Simulation summary

Ti$_{8}$Co$_{3}$Ag (P4/mmm, tetragonal), Cu substituting for Ag, 1 out of 4 by DFT (PBEsol) => ΔE$_{sub}$ 0.08 eV
Fe$_{2}$TlSe$_{2}$ (I4/mmm, tetragonal), Cu substituting for Fe, 1 out of 10 by WC (remark: doubtful: it includes the strain energy of another functional's geometry) => ΔE$_{sub}$ -0.20 eV